First-principles data

Within hybrid DFT (HSE06), orthorhombic ordered Sn₀.₁₂₅Si₀.₃₇₅Ge₀.₅ [Amm2, No. 38] (-2.4% equibiaxial strain in (010)) is found to have a computed electronic band gap of 0.20 eV. Within AM05, tetragonal Ba2 O6 Pb1 Zr1 [I4/m, No. 87] is found to have a computed electronic band gap of 2.20 eV. rhombohedral Bi1 Sb1 Se1 Te2 [R3m, No. 160] was studied in hybrid DFT (HSE06), where its computed electronic band gap equals 0.25 eV. GeBiSb3Te7 [P3m1] was studied in hybrid DFT (HSE06) (remark: doubtful: the step to a band edge, which was taken from another method's bands, may not hold here), where its computed electronic band gap equals 0.44 eV.